DFT results

Mo2BaK2O8 (space group R-3m), +1% uniaxial strain along [1-100] / DFT (PBEsol) / lowest zone-center optical phonon frequency (negative if imaginary): -40.50 1/cm / direction-averaged optical dielectric constant: 3.119 / long-wavelength refractive index n_∞ averaged over polarisation directions: 1.766
rock-salt AlN, -1.5% biaxial strain in the (111) plane / DFT (PBEsol) / ΔE vs. the undeformed cell: 8.809 meV per atom / average in-plane stress (σ_xx + σ_yy)/2 (tensile > 0): -11.56 GPa
TaB2 (space group Pmmn) / rev-vdW-DF2 / lowest zone-center optical phonon frequency (negative if imaginary): 139.9 1/cm
Ti2Lu2O7 (space group C2/m), +1.5% uniaxial strain along [001] / hybrid DFT (HSE06) / calculated direct band gap: 5.602 eV / ΔE vs. the undeformed cell: 1.296 meV per atom / stress along the uniaxial loading direction (positive for tension): 1.966 GPa